HSE06 ΔSCF on r²SCAN+rVV10 geometries gives a surface Al atom (bonded to 3 O, and to Cl of the adsorbate; 0.5 Å above the adsorbate-free surface's top heavy atom) beside reacted SiMeCl3 (split into CH3Cl2Si (on Al and O) and Cl (on Al)) on bare α-Al2O3(0001) (coverage 0.73 per nm²) (remark: its lab check passed, but had no case like this; its calibration, in a metal, may not carry over; other products may be lower) an Al 2p3/2 core ionization energy (relative to the vacuum level of the surface with no adsorbate, calibrated using one experimental peak) of 77.82 eV.